DFT results

crystal & space group & case & functional & (3−/+) transition level above the valence band [eV] & (3−/+) transition level below the conduction band [eV] \\
\hline
Pb$_4$O(BO$_3$)(PO$_4$) & P2$_1$/c, No. 14 & $\mathrm{Vac_{B}}$ defect & hybrid DFT (HSE06) & 1.50 & 2.42 \\